{"formula": "diffusion of subsurface N toward the Rh(100) surface", "case": "3 N adatoms per cell (5.2 per nm²), the least tightly bound one going from its lowest-energy absorbed state 2.15–4.3 Å deep to the lowest-energy one up to 2.15 Å deep, the rest staying on the surface", "xc": "BEEF-vdW on rescaled rev-vdW-DF2 geometries", "remark": "not checked against measurements", "E_a (overall, without ZPE) [eV]": 1.04}
{"formula": "fluorine-passivated α-Al2O3(0001) with 10.2 fluorine atoms per nm²", "case": "ligand transfer F* + Al(C2H5)3 → C2H5* + AlF(C2H5)2, which hands C2H5 to a top Al atom (originally bonded to 2 O and 2 F), 1.37 nm² supercell", "xc": "r²SCAN+rVV10", "remark": "this method missed its lab check on barriers; a higher saddle may lie on the way; a more strongly bound state lies off this path; the starting site has a lower form", "highest overall barrier between any state and a later state, with the desorption step counted [eV]": 1.27}